First-principles data

| compound | system | method | remark | length of the C–Zn bond formed in the reaction, in the product geometry [angstrom] |
|---|---|---|---|---|
| (101̄0) surface of fluorinated wurtzite-type ZnO, 11.9 F atoms/nm² | ligand transfer F* + In(CH3)3 → CH3* + InF(CH3)2, which hands CH3 to a top Zn atom (originally bonded to 4 F and 1 O), 1.34 nm² cell | r2SCAN+rVV10 | the surface is metastable, as it has a lower form | 1.95 |